With DFT-HSE06, we obtain for AlAsIn₃P₂Sb (P1, triclinic) a mass density of 4.848 g cm⁻³, a mean NN distance of 2.497 Å, a cell parameter a of 6.007 Å, a cell length b of 6.012 Å, a unit-cell edge length c of 7.307 Å and a mean separation ⟨d⟩ between indium and its 4 closest neighbors of 2.644 Å.
Calculations on TaNb2Cr2Mo (Cmmm) (+2.4% biaxial strain in the (010) plane) with HSE12 yield an electronic DOS in a window of about ±0.2 eV centered on the Fermi energy of 0.576 states/eV per atom, a strain energy per atom of 22.68 meV per atom and a mean in-plane stress (negative in compression) of 9.079 GPa.
Calculations on Au₈FeMnSc₂ (I4/mmm, tetragonal) with HSEsol yield a computed energy gap of 0.00 eV.
Calculations on CaGe (Cmcm, orthorhombic) (-3% (001) biaxial strain) with DFT-r2SCAN yield a computed energy gap of 0.00 eV.
With PET-MAD-S 1.6+D3(BJ) (machine-learned potential), we obtain for BrCaS₂Sb (C2/m, monoclinic) a formation energy of -1.46 eV per atom.
With SevenNet-0 (machine-learned potential), we obtain for Ag₂CdPt (P6̄m2, hexagonal) a bulk modulus of 109 GPa.
Calculations on AlNTi₂ MAX phase (+0.5% (0001) biaxial strain) with CHGNet 0.3.0 (machine-learned potential) (remark: without LO-TO splitting) yield a top zone-centre optical mode of 465 cm^-1.
With vdW-DF-cx, we obtain for Sc4PAsSb2 (P2/m) a mean atomic volume of 21.9 Å³/atom.